Calculated properties

P at the fcc Cu Σ13 (320)[001] symmetric tilt boundary, one solute atom per 0.69 nm² / DFT (r2SCAN) (remark: not checked against measurements) / free-surface segregation energy from a substitutional site in bulk Cu (negative if bound) (solute at its most stable site on either fracture surface) -1.58 eV
F at the coincidence interface of Cu(111) with Ti-terminated TiN(111), one solute atom per 0.66 nm², matched at 4:3 surface cells, rotated by 30°, TiN strained by -2.4% and -2.4% / DFT (r2SCAN) (remark: not checked against measurements; an idealized interface, with no sites tried inside the TiN; the conductor would break within itself first) / free-surface segregation energy from a substitutional site in bulk Cu (negative if bound) (solute on the Cu fracture surface) -2.42 eV